Calculated properties

r2SCAN+rVV10 predicts that MgBa2Cl6 (#14) has an electron effective mass at 7° from the normal to the bc plane of 1.6 m_e, an electron effective mass along the b axis of 1.8 m_e and an electron effective mass m_e* at 7° from c of 2.3 m_e.
DFT-r2SCAN predicts that ZnPtCaSi2 (#119) (remark: metallic, and in good metals electrons carry most of the heat) has a B/G of 2.03, a longitudinal wave speed c_L of 5.18 km/s, a shear wave velocity of 2.83 km/s, an average acoustic velocity of 3.15 km/s, a Debye temperature T_D of 363 K and a minimum lattice contribution to the thermal conductivity of 0.90 W/mK.
DFT-r2SCAN gives RbH2PO3 (rubidium dihydrogen phosphite) (#14) a m_e* at 5° from the ab-plane normal of 1.4 m_e, an electron effective mass along the b axis of 2.9 m_e and an electron m* at 5° relative to the a axis of 4.7 m_e.
DFT-r2SCAN gives V2Ag2O7 (#43) a m_h* along b of 6.6 m_e, a hole effective mass along [001] of 6.9 m_e and an a-axis hole effective mass of 23 m_e.
r2SCAN+U predicts that VTa2Ca2O8 (#15) has an unsigned on-site spin magnetic moment (V, w/ SOC) of 2.22 Bohr magnetons.
r2SCAN+rVV10 predicts that Ca2SbSe (#12) has a total DOS at the Fermi energy calculated with SOC of 0.29 per eV per atom.
DFT-r2SCAN predicts that MoGa12 (Im-3m) has a stiffness coefficient c11 of 157 GPa, a stiffness coefficient c12 of 48.3 GPa and a stiffness coefficient c44 of 61.0 GPa.
r2SCAN+U gives RhGaCoO4 (#91) a stiffness coefficient c11 of 305 GPa, a stiffness coefficient c12 of 129 GPa, a stiffness coefficient c13 of 162 GPa, a stiffness coefficient c33 of 267 GPa, a stiffness coefficient c44 of 87.9 GPa and a stiffness coefficient c66 of 53.8 GPa.